Computed values

ωB97X-D3(BJ) gives the product complex of the gas-phase ligand exchange Sn(CH3)4 + BH3 → SnH(CH3)3 + BH2CH3 (singlet) a tin–carbon distance for the bond that the reaction cleaves of 3.55 Å, a bond order (Mayer) of the Sn–C bond broken on going from reactants to products of 0.00, a boron–hydrogen distance for the bond that the reaction cleaves of 1.32 Å, a bond order (Mayer) of the B–H bond broken on going from reactants to products of 0.54, a separation of the tin and hydrogen atoms between which the reaction forms a bond of 1.88 Å and a Mayer bond order for the tin–hydrogen bond established in the course of the reaction of 0.40.